* orthorhombic manganese aluminum germanide (MnAlGe) (No. 62), neutral manganese-on-germanium antisite defect, 24-site supercell, all Δμ = 0 relative to the elemental phases: PET-OMat-S (machine-learned potential) E_form 0.5 eV
* Ca3Ga4Si2, (110) film, about 8 Å thick (on the ordered crystal's own axes): HSE06 hybrid DFT calculated energy gap 0.0 eV
* Ga3InSe3S, neutral selenium-site vacancy (next to 1 Ga and 2 In) in a sheet, 32 atoms per supercell: HSE06 hybrid DFT (remark: doubtful) ionization potential 5.9 eV
* Sc2O2ClBr, selenium on the bromine site in a sheet, 1 out of 4: MS-PBEl (remark: doubtful: it includes the strain energy of another functional's geometry) substitutional energy 2.3 eV